Computed values

| Crystal | Case | Method | Remark | Net W growth per cycle (100 °C) [atoms/nm²] | Net W growth per cycle (200 °C) [atoms/nm²] |
|---|---|---|---|---|---|
| thermal ALD of W on W(110) from W(CO)6, then CH3CH2I, then H2 | doses: 10 Pa for 2 s then 100 Pa for 10 s then 100 Pa for 10 s, with 5 s purges | a mean-field microkinetic model on optB88-vdW//rev-vdW-DF2 (worse than guessing on published processes) | this model missed its lab check; the model has no sink for the precursor's carbon, so any that stays limits growth; no growth of W, with solid WC favoured; that may be false, as this functional puts deposition too far uphill | 0.00 | 0.00 |